First-principles data

A neutral Ag-on-Pt antisite in CaPt4Ag (space group F-43m) (24-atom cell, from the pure elements) was studied in BLYP (remark: doubtful: it includes the strain energy of another functional's geometry), where its formation energy equals 0.99 eV.
A neutral missing Nb atom (VNb) in Hf$_{2}$ZrNbN$_{4}$ (space group Pmm2) (32-atom cell, chemical potentials of the pure elements) was studied in PET-OMAD-S (machine-learned potential), where its formation energy equals 0.96 eV.
Within r2SCAN meta-GGA, a neutral missing P atom (VP) in CdSiAsP (space group I2$_{1}$2$_{1}$2$_{1}$) (32-atom cell, chemical potentials of the pure elements) is found to have a formation energy of 2.94 eV.
Within r2SCAN+SOC, a neutral Al vacancy in Ga2Al2AsSb3 (space group Pmm2) (32-atom cell, from the pure elements) (remark: doubtful: it includes the strain energy of another functional's geometry) is found to have a formation energy of 3.05 eV.